{"compound": "Ca2Pt4CuAl3", "space_group": "P-4m2", "method": "r2SCAN meta-GGA", "DOS(E_F) (with SOC) [per eV per atom]": 0.38, "atomisation energy per atom including spin-orbit effects [eV atom⁻¹]": 4.89}
{"compound": "Al1 Nb2 Sb3", "space_group": "P-4m2", "method": "r2SCAN meta-GGA", "DOS(E_F) (with SOC) [per eV per atom]": 0.19}
{"compound": "Ca2 Pt3 Si1", "space_group": "R-3m", "method": "r2SCAN meta-GGA", "DOS(E_F) (with SOC) [per eV per atom]": 0.48, "atomisation energy per atom including spin-orbit effects [eV atom⁻¹]": 5.08}
{"compound": "Ca5 Pd6 Sn1", "space_group": "Immm", "method": "r2SCAN meta-GGA", "DOS(E_F) (with SOC) [per eV per atom]": 0.37}
{"compound": "Hf1 In1 Pt1 Rh1", "space_group": "F-43m", "method": "r2SCAN meta-GGA", "DOS(E_F) (with SOC) [per eV per atom]": 0.51}
{"compound": "AuInAl", "space_group": "P4/nmm", "method": "r2SCAN meta-GGA", "DOS(E_F) (with SOC) [per eV per atom]": 0.28}
{"compound": "NiRh6Ir", "space_group": "P4/mmm", "method": "r2SCAN meta-GGA", "DOS(E_F) (with SOC) [per eV per atom]": 1.08, "atomisation energy per atom including spin-orbit effects [eV atom⁻¹]": 5.31}
{"compound": "La2 Sb1", "space_group": "P4/nmm", "method": "r²SCAN+rVV10", "DOS(E_F) (with SOC) [per eV per atom]": 0.61}
{"compound": "Mn2CoPt5", "space_group": "Pbam", "method": "r2SCAN meta-GGA", "DOS(E_F) (with SOC) [per eV per atom]": 0.52, "atomisation energy per atom including spin-orbit effects [eV atom⁻¹]": 5.05}
{"compound": "Ti3TaC2N2", "space_group": "R-3m", "method": "r2SCAN meta-GGA", "DOS(E_F) (with SOC) [per eV per atom]": 0.35, "atomisation energy per atom including spin-orbit effects [eV atom⁻¹]": 7.19}
{"compound": "Bi5 Se8", "space_group": "F-43m", "method": "r²SCAN+rVV10", "DOS(E_F) (with SOC) [per eV per atom]": 0.59}
{"compound": "H1 La1 Pb1", "space_group": "Cmcm", "method": "r2SCAN meta-GGA", "DOS(E_F) (with SOC) [per eV per atom]": 0.26}
{"compound": "Co1 Nb3 Te8", "space_group": "P-6m2", "method": "r²SCAN+rVV10", "DOS(E_F) (with SOC) [per eV per atom]": 0.53}
{"compound": "Au3 Ba6 Sb1", "space_group": "P2_1/m", "method": "r2SCAN meta-GGA", "DOS(E_F) (with SOC) [per eV per atom]": 0.51}
{"compound": "Mn4AuGaN2", "space_group": "P-6m2", "method": "r2SCAN meta-GGA", "DOS(E_F) (with SOC) [per eV per atom]": 0.44}
{"compound": "Rb3 S6 Sc1 U2", "space_group": "C2/m", "method": "r²SCAN+rVV10", "DOS(E_F) (with SOC) [per eV per atom]": 0.03}